First-principles data

* Al6As5Sb (C222, no. 21), under an applied pressure of 3 GPa: DFT-r2SCAN lowest optical phonon at the zone centre (negative if imaginary) 82.06 cm⁻¹, mean lattice thermal conductivity at 300 K 53.51 W/(m K), mean lattice thermal conductivity at 300 K with a single isotope of each element 54.08 W/(m K)